Calculated properties

Crystal	System	Method	Average distance from each atom to its closest neighbor [angstrom]	Distance from zinc to the closest atom in its first coordination shell [angstrom]	Longest center-to-vertex distance in the Zn coordination polyhedron [angstrom]
zinc-blende ZnS	shear strain of +1.5% between the [110] and [001] directions	PBEsol	2.316	2.316	2.325